Calculated properties

According to rev-vdW-DF2, PbGeBr$_2$Cl$_2$ [P2$_1$/m, No. 11] has a formation energy per atom of -0.9 eV per atom. At the r²SCAN+rVV10 level, Mg$_3$ZnTa$_2$O$_9$ [P3c1, No. 158] shows a formation energy per atom of -2.9 eV per atom. At the DFT (r2SCAN) level, NaCa3N [R3m] shows a formation energy per atom of -0.5 eV per atom. At the r²SCAN+rVV10 level, Na$_3$VOS$_3$ [R3m, No. 160] shows a formation energy per atom of -1.5 eV per atom. According to DFT (r2SCAN), Th$_2$SnPo [R-3m, No. 166] has a formation energy per atom of -0.8 eV per atom. At the r²SCAN+rVV10 level, ordered Rb$_{0.5}$Na$_{0.5}$SbS$_2$ [P2/c, No. 13] shows a formation energy per atom of -0.8 eV per atom. According to DFT (r2SCAN), ScBe$_2$B$_2$C [I4/mmm, No. 139] (NSP calculation) has a formation energy per atom of -0.3 eV per atom. At the DFT (r2SCAN) level, LiZnGa [P6$_3$/mmc, No. 194] shows a formation energy per atom of -0.2 eV per atom.